DFT results

Compound  System  Functional  Remark  Quadrupole coupling C_Q of ¹⁷O [MHz]
gallium zinc oxide (amorphous, 1 Ga per 2 Zn)  O atom (bonded to 1 Ga and 3 Zn; 3.61 Å from the defect) at interstitial H (charge -1; as a hydroxyl; nearest metals Zn at 2.4 Å, Ga at 2.6 Å, Zn at 2.6 Å, Ga at 2.6 Å and Zn at 3.0 Å)  HSE06 on r2SCAN geometries  such values missed their lab check; a learned potential made the glass; metals trap two of the electrons, and in HSE06 such forms are almost never as stable as charge +1  -3.55
amorphous In-Zn oxide (In:Zn = 2:1)  O atom (bonded to 4 In; 3.51 Å from the defect) at interstitial H (charge +1; as a hydroxyl; nearest metals Zn at 2.4 Å, In at 2.6 Å, Zn at 2.8 Å, In at 2.9 Å and In at 2.9 Å)  HSE06 on r2SCAN geometries  such values missed their lab check; a learned potential made the glass  -2.15